We ran PBEsol on the band of the O-H stretch of hydrogen-bonded OH bonded to Si (one mode per cell) at the reacting site before the step O-H* + O-Ru(EtCp)* → (O)2Ru* + EtCpH (earlier: Ru(EtCp)(dmpd) binds at O-H and loses dmpd as Hdmpd; dmpd = 2,4-dimethylpentadienyl) on a-SiO2 (4.1 OH/nm²) (lateral cell size 1.5 nm²) (remark: not checked against measurements; one small patch, and a learned potential made the glass) and found that its infrared intensity (per cell, field normal to the surface) is 34 km/mol. When the band of the Ge-H stretch of GeH bonded to three Ge (one mode per cell) at the reacting site after the step AsH3(g) → AsH2* + H* (at the two atoms of one dimer (bare Ge and bare Ge)) on clean Si(001)-2×1, with its top two layers of Ge (lateral cell size 2.4 nm²) is calculated with rev-vdW-DF2 (remark: not checked against measurements; the product may have lower forms), the infrared intensity (per cell, field normal to the surface) is 18 km/mol.